Crystal; Space group; Case; Functional; Remark; Energy of formation [eV]
Cu4ZnZr; F-43m; neutral zirconium vacancy (V(Zr)), 24-atom cell, from the pure elements; HSE; doubtful: it includes the strain energy of another functional's geometry; 2.3
C4CuK3N4; R3c; neutral nitrogen vacancy (V(N)) (site 1 of 2), 24-atom cell, from the pure elements; r²SCAN; -; 5.6
Ba3CaIr2O9; P-3m1; neutral barium vacancy (V(Ba)) (site 2 of 2), 30-atom cell, from the pure elements; r²SCAN; doubtful; 7.3
Cu3O4Sr; P4/mmm; neutral argon interstitial (Ar(i)), 32-atom cell, from the pure elements; r²SCAN; doubtful: the cells may be in different spin or electronic states, so their differences needn't come from the stated change; 2.2
BaLaNO; Pmc21; neutral oxygen vacancy (V(O)), 32-atom cell, from the pure elements; HSE; -; 5.6
Ir4SrY; F-43m; neutral iridium on the yttrium site (Ir(Y)), 24-atom cell, from the pure elements; r²SCAN; -; 4.9
CdO3SnZn; P21/m; neutral cadmium on the tin site (Cd(Sn)), 24-atom cell, from the pure elements; rVV10; -; 1.4
Ba2BrInO3; P4/nmm; neutral oxygen vacancy (V(O)) (next to 2 In), 28-atom cell, from the pure elements; HSE; -; 4.0
CGaHf3; Cmcm; neutral hafnium interstitial (Hf(i)), 30-atom cell, from the pure elements; DFT-LDA; doubtful: it includes the strain energy of another functional's geometry; 4.1
PdRh2Y5; Fmmm; neutral rhodium interstitial (Rh(i)), 32-atom cell, from the pure elements; GGA-PBEsol; doubtful: it relaxed to a cell whose proportions differ from the given one's by over 8%; -0.3
Hf5Sb3; Fmmm; neutral Sb-on-Hf antisite (4-fold site), 32-atom cell, Hf-rich; r²SCAN; -; 5.2
Ga2LaSr; P-1; neutral gallium interstitial (Ga(i)), 32-atom cell, from the pure elements; HSE; doubtful: it includes the strain energy of another functional's geometry; 0.4
ordered Ga0.375Al0.625As; Cm; neutral arsenic on the gallium site (As(Ga)) (site 2 of 2), 64-atom cell, from the pure elements; optPBE-vdW; doubtful: it includes the strain energy of another functional's geometry; 2.1
Cs2IrOCl5; Cmcm; neutral Ir vacancy, 36-atom cell, from the pure elements; GGA-PBEsol; -; 4.9
Cu2SbTi; P4/mmm; neutral titanium on the antimony site (Ti(Sb)), 32-atom cell, from the pure elements; MACE-MPA-0 (machine-learned potential); -; 0.7
Ni5Sn5Ta4; I-4; neutral tin vacancy (V(Sn)) (9-fold site), 28-atom cell, from the pure elements; GGA-PBEsol; -; 4.9
C15 Fe2Yb; Fd-3m; neutral hydrogen interstitial (H(i)), 24-atom cell, Yb-rich; r²SCAN; doubtful: it includes the strain energy of another functional's geometry; -0.2
NiO5Ti2; Cmcm; neutral oxygen vacancy (V(O)) (next to 1 Ni and 2 Ti), 48-atom cell, from the pure elements; r2SCAN+rVV10; doubtful: the cell isn't fully relaxed; 5.3
NbS3TeW; Pm; neutral tungsten vacancy (V(W)), 36-atom cell, from the pure elements; r²SCAN; doubtful: it includes the strain energy of another functional's geometry; 4.1
C2SbSc3; P63/mmc; neutral antimony on the scandium site (Sb(Sc)) (3-fold site), 36-atom cell, from the pure elements; r2SCAN+SOC; doubtful: it includes the strain energy of another functional's geometry; 2.3
Ga3In4SeTe6; P-1; neutral selenium interstitial (Se(i)), 28-atom cell, from the pure elements; GGA-PBEsol; -; 1.4
Hf6MnZr2; P-62m; neutral hafnium on the zirconium site (Hf(Zr)), 27-atom cell, from the pure elements; GGA-PBEsol; -; 0.0
Cs2CuK2RbSb2; R-3m; neutral rubidium vacancy (V(Rb)), 32-atom cell, from the pure elements; PET-OMat-S (machine-learned potential); -; 0.3
ordered Sn0.375Si0.625; Pm; neutral silicon vacancy (V(Si)) (site 2 of 5), 32-atom cell, Sn-rich; GGA-PBEsol; -; 1.7